Calculated properties

Y₂Sb(101) surface (P4/nmm, no. 129), 11.7 Å thick layer
functional: HSE06
density of states within about 0.2 eV of the Fermi level: 0.884 states/eV per atom

CaRh₂Ge₂ (P4/nmm, no. 129)
functional: PBEsol
density of states within about 0.2 eV of the Fermi level: 0.451 states/eV per atom
shear modulus (Hill average): 36.22 GPa
Young's modulus (Hill average): 99.47 GPa
elastic constant C11: 172.2 GPa
elastic constant C12: 100.8 GPa
elastic constant C13: 114.9 GPa

TiIn(100) surface (Pmma, no. 51), 9.7 Å thick layer
functional: HSEsol
density of states within about 0.2 eV of the Fermi level: 0.732 states/eV per atom

Ni₅GaSe₂ (I4/mmm, no. 139), 2D slab, 2 layers thick
functional: MS0
density of states within about 0.2 eV of the Fermi level: 0.468 states/eV per atom

Zr₅CN₄(010) surface (Immm, no. 71), 4.6 Å thick layer
functional: AM05
remark: doubtful
density of states within about 0.2 eV of the Fermi level: 0.409 states/eV per atom

AgAl₃(110) surface (P4/nmm, no. 129), 6.1 Å thick layer
functional: HSE06
density of states within about 0.2 eV of the Fermi level: 0.351 states/eV per atom

Po (Pm-3m), (110) surface, 11.7 Å film
functional: HSE12s
remark: doubtful
density of states within about 0.2 eV of the Fermi level: 0.473 states/eV per atom

SbAs2Se6 (C2/c), (010) surface, 10.4 Å film
functional: r2SCAN
density of states within about 0.2 eV of the Fermi level: 0.358 states/eV per atom

FeCo3Ge (Cmcm), (001) surface, 7.9 Å film
functional: r²SCAN+rVV10
density of states within about 0.2 eV of the Fermi level: 0.569 states/eV per atom
spin polarisation near the Fermi level: -32.23 %
largest spin moment on one atom: 3.206 μB

Sc₃Ru₂Co(010) surface (Cmmm, no. 65), 6.6 Å thick layer
functional: PBEsol
density of states within about 0.2 eV of the Fermi level: 1.173 states/eV per atom

Mn₂Pt₅Zn, slab model of the (100) surface, ≈8-Å-thick layer, film plane {110} in the underlying cubic frame
functional: r2SCAN
density of states within about 0.2 eV of the Fermi level: 0.582 states/eV per atom
spin polarisation near the Fermi level: -10.57 %
largest spin moment on one atom: 4.337 μB

Li₃PrSb₂ (P-3m1, no. 164)
functional: PBEsol
density of states within about 0.2 eV of the Fermi level: 1.191 states/eV per atom
spin polarisation near the Fermi level: 97.11 %
largest spin moment on one atom: 2.093 μB

La₂Rh(11-20) surface (R-3m, no. 166), 8.5 Å thick layer
functional: r2SCAN
density of states within about 0.2 eV of the Fermi level: 1.073 states/eV per atom

RuIr₄Co₃(110) surface (P4/mmm, no. 123), 3.7 Å thick layer
functional: r2SCAN
density of states within about 0.2 eV of the Fermi level: 0.852 states/eV per atom
spin polarisation near the Fermi level: 5.18 %
largest spin moment on one atom: 2.137 μB

Mn₂Fe₃(100) surface (C2/m, no. 12), 5.7 Å thick layer
functional: LDA
density of states within about 0.2 eV of the Fermi level: 1.446 states/eV per atom
spin polarisation near the Fermi level: 22.73 %
largest spin moment on one atom: 2.934 μB

PtNi₂Si₃(11-20) surface (R3m, no. 160), 3.7 Å thick layer
functional: PBEsol
density of states within about 0.2 eV of the Fermi level: 0.659 states/eV per atom

Sr₅Ga₂(001) surface (C2/c, no. 15), 8.1 Å thick layer
functional: PBEsol
density of states within about 0.2 eV of the Fermi level: 1.218 states/eV per atom

Sc₃Ga₄Ge₂(10-10) surface (P-62m, no. 189), 17.8 Å thick layer
functional: PBEsol
density of states within about 0.2 eV of the Fermi level: 0.544 states/eV per atom

Au2AgZn4 (R-3m)
functional: HSEsol
density of states within about 0.2 eV of the Fermi level: 0.227 states/eV per atom

Pt₃Ni(100) surface (I4/mmm, no. 139), 7.7 Å thick layer
functional: PBEsol
density of states within about 0.2 eV of the Fermi level: 1.646 states/eV per atom
spin polarisation near the Fermi level: -21.26 %
largest spin moment on one atom: 0.751 μB

Mg₃Rh₂Zn₄(100) surface (C2/m, no. 12), 16.6 Å thick layer
functional: r2SCAN
density of states within about 0.2 eV of the Fermi level: 0.322 states/eV per atom

Y₃PdAl₃Si₂ (P-62m, no. 189)
functional: PBEsol
density of states within about 0.2 eV of the Fermi level: 0.398 states/eV per atom
shear modulus (Hill average): 66.84 GPa
Young's modulus (Hill average): 164.5 GPa
elastic constant C11: 164.7 GPa
elastic constant C12: 65.36 GPa
elastic constant C13: 67.12 GPa

Sc₂Co₂Si (Immm, no. 71)
functional: HSE06
density of states within about 0.2 eV of the Fermi level: 0.606 states/eV per atom

CaNiIn₂(001) surface (Cmcm, no. 63), 7.5 Å thick layer
functional: HSE06
remark: doubtful
density of states within about 0.2 eV of the Fermi level: 0.516 states/eV per atom